[r2SCAN] Ta4In2O11 [R-3c], (11-26)-oriented surface: specific surface energy = 0.81 J/m²
[perturbation theory (r2SCAN)] HgBe2Te3 [Fdd2], temperature: 900, bands: hse06, carriers: holes, doping: 19: high-frequency dielectric constant used as input to AMSET = 8.5
[r2SCAN] Tc2Cr3C4 [R3m]: ρ(300 K) for 8 nm × 8 nm wire (r2SCAN, SOC-corrected where applicable) = 22.0 μΩ-cm, electron transport relaxation time τtr at 300 K (Drude model, r2SCAN, incl. any SOC correction) = 16.0 fs, phonon-limited resistivity at 77 K from the Ziman formula (r2SCAN, including any spin-orbit correction) = 0.87 μΩ-cm, plasma frequency (r2SCAN, with any SOC correction) = 3.88 eV, phonon-limited temperature coefficient of resistivity α (300 K) = 0.496 % per K, ρ_max/ρ_min over directions (r2SCAN, SOC-corrected where applicable) = 4.80
[r2SCAN] Ta2Ir2RbCsO12 [Imm2]: G = 76 GPa, tensile modulus = 189 GPa
[r2SCAN+rVV10 with the gap of G₀W₀@r2SCAN, with independent particles] Sb4O4BrF3 [Pc], gap: G0W0, wavelength: 193, period: 100, width: 30, height: 150: thin-film refractive index (n) at λ = 193 nm = 2.52, film extinction coefficient at 193 nm = 1.06
[r2SCAN] KY2S3 [P-3m1]: E_form = -2.20 eV atom⁻¹
[HSE06+D3] Nb2CuHS4 [Pmma]: calculated minimum direct energy gap = 1.67 eV, calculated band gap with SOC = 0.99 eV, density = 5.45 g cm⁻³, formation energy ΔEcp relative to the most competing phases = 8 meV/atom
[r2SCAN] IrMgLaSr2 [P4/mmm]: bandwidth of hyperbolic dispersion = 0.00 eV, chroma in the L*a*b* color space = 7, L* value = 77, CIELAB red–green component = 6, b* (yellowness/blueness) = 3, lowest of the three principal plasma energies = 2.87 eV
[r2SCAN] Ag6Ge6Sb5AsSe18 [P1], (001)-oriented surface (remark: may be polar): specific surface energy = 0.26 J/m²
[r2SCAN] Ti2SiO5 [I4_1/amd]: maximum on-site magnetic moment = 0.49 μ_B, μ0M = 0.00 T, energy gain of the FM state over the most stable alternative spin configuration = -10 meV per magnetic atom
[r2SCAN+rVV10] Ga2NaCsSb8 [Pmn2_1]: volume per atom = 33.0 A^3/atom
[r2SCAN] Be2GeS4 [Pmn21]: volume per atom = 17.8 A^3/atom
[HSEsol] Na2TlCl5 [Cmcm] (remark: without LO-TO splitting): highest-frequency Γ mode without LO–TO splitting = 296 cm⁻¹
[Boltzmann equation in r2SCAN] PtHfSi [F-43m], temperature: 300: avg. lattice thermal conductivity (LTC) at 300 K with the r2SCAN meta-GGA = 22.9 W/m-K, 300 K lattice thermal conductivity (LTC) in the lowest-κ direction from r2SCAN Boltzmann transport calculations = 22.87 W/m-K, anisotropy factor κ_lat(max)/κ_lat(min) at T = 300 K from the BTE with the r2SCAN meta-GGA = 1.00, r2SCAN Boltzmann-equation mean phonon linewidth relative to frequency at 300 K = 0.28 %, fraction of the phonon thermal conductivity carried by interband tunneling at 300 K (r2SCAN BTE) = 0.30 %
[Boltzmann equation in r2SCAN+U] ZrWO4 [I41/amd] (remark: without scattering by spins): lattice thermal conductivity anisotropy κ_max/κ_min at 300 K (r2SCAN+U, BTE) = 1.02, lattice thermal conductivity along the least conductive direction at 300 K (BTE, r2SCAN+U) = 14.37 W/m-K, average κ_lat (r2SCAN+U, 300 K) = 14.5 W/m-K
[r2SCAN+rVV10] V5SbO15 [P4/n]: magnetic moment = 0.00 Bohr magnetons per atom
[r2SCAN0] Hf3Ca2O8 [C2/m]: high-frequency dielectric constant ε∞ = 3.29, minimum optical phonon frequency at q = 0 = 93 cm⁻¹, ω_max(Γ) with LO–TO splitting = 696 cm⁻¹
[r2SCAN, quasi-harmonic to first order] TaScBe2O6 [R-3]: r²SCAN orientation-averaged coefficient of linear thermal expansion at 300 K = 3.7 ppm/°C, mean linear CTE (300–1000 K, r2SCAN) = 5.1 ppm/°C, mode-averaged Grüneisen parameter at 300 K calculated with the r²SCAN functional = 0.77, (∂P/∂T)_V at 300 K (r2SCAN) = 2.13 MPa/K
[r2SCAN with the gap of HSE06, with independent particles] Ti3Hf3Ca2O14 [C2/c]: film extinction coefficient at 193 nm = 0.81, thin-film refractive index (n) at λ = 193 nm = 2.15
[r2SCAN+rVV10] Cd2SbAs [P2_1/c]: volume per atom = 26.2 A^3/atom
[HSE06] CoNiAgO4 [P2_1/m]: calculated band gap Eg = 1.86 eV
[r2SCAN] SnPt2O6 [Pm], (001)-oriented surface (remark: may be polar): specific surface energy = 0.62 J/m²
[r2SCANh] Ta2Bi4SrO11Te [Pmc2_1]: calculated band gap Eg = 1.09 eV
[r2SCAN+rVV10] TiZrCl2 [R3m], (0001)-oriented surface: specific surface energy = 0.15 J/m²
[Boltzmann equation in PET-MAD, on a structure that the potential relaxed and DFT didn't, with Li's mass set to 8] SnCdAgLiSe4 [I-4], temperature: 300, mass of: Li, mass: 8.0: κC/(κP + κC) at T = 300 K (MLIP-based phonon BTE, mass substitution on one element) = 5.21 %, Γ_4ph/Γ_total of heat-carrying modes (300 K, MLIP-based BTE, modified mass for one element) = 25.6 %, phonon mean free path at 50% cumulative lattice thermal conductivity at 300 K (BTE, machine-learning potential, one element's mass changed) = 53.8 nm, phonon BTE thermal conductivity in the a direction at 300 K from an ML potential with a modified mass for one atomic species = 1.49 W/m-K, MLIP-based phonon thermal conductivity in the b direction at 300 K from Boltzmann transport theory with one element's mass artificially altered = 1.49 W/m-K, phonon thermal conductivity in the c direction at 300 K from the Boltzmann transport equation using a machine-learned interatomic potential, with one element's mass altered = 1.28 W/m-K
[r2SCAN] W3Si4O8S6 [P-62m]: electronic contribution to the dielectric constant from r2SCAN = 5.71
[r2SCAN+rVV10] YTe3 [Cmcm]: E_form = -1.08 eV atom⁻¹
[r2SCAN+rVV10] WBSe3 [P3m1], (0001) surface: specific surface energy = 0.17 J/m²
[Boltzmann equation in r2SCAN] Cu2GeO3 [P-1], temperature: 300 (remark: without scattering by electrons): direction-averaged lattice contribution to the thermal conductivity at 300 K from Boltzmann transport theory at the r2SCAN level = 5.29 W/m-K, 300 K lattice thermal conductivity (LTC) in the lowest-κ direction from r2SCAN Boltzmann transport calculations = 1.85 W/m-K, anisotropy factor κ_lat(max)/κ_lat(min) at T = 300 K from the BTE with the r2SCAN meta-GGA = 4.05
[r2SCAN] MoSi [P-6m2], (11-21)-oriented surface: specific surface energy = 2.30 J/m²
[r2SCAN] VGaO4 [P2/c]: volume per atom = 14.8 A^3/atom
[r2SCAN] rhombohedral AlLaO3: G = 110 GPa, tensile modulus = 280 GPa